Crystal & Space group & Functional & Volume [Å³ per atom] \\
\hline
Pd₂CuAg & P4/mmm & DFT (r2SCAN) & 15 \\